Y₆AsSb₅(010) surface [C2/m], 6.4 Å film
functional: DFT (r2SCAN)
N(E) within ~0.2 eV of EF: 0.393 states/eV per atom